Simulation summary

scalar-relativistic LDA gives the argon–molybdenum neutral-atom pair in isolation (lowest electronic state found, relative to the separate atoms) (remark: not checked against measurements) an interaction energy (0.25 Å apart) of 8130.5 eV, an interaction energy (0.3 Å apart) of 5363.7 eV, an interaction energy (0.35 Å apart) of 3738.2 eV, an interaction energy (0.4 Å apart) of 2608.5 eV, an interaction energy (0.45 Å apart) of 1859.0 eV and an interaction energy (0.5 Å apart) of 1367.1 eV. optB88-vdW//rev-vdW-DF2 gives the reaction (CH3)2NNH2* → CH3N(CH2)NH2* + H* on Ru(0001) precovered with 1.9 (EtCp) per nm² (1.59 nm² cell) (remark: the same calculation in rev-vdW-DF2 missed its lab check on clean surfaces' barriers) an activation barrier from the adsorbed reactant of 0.81 eV.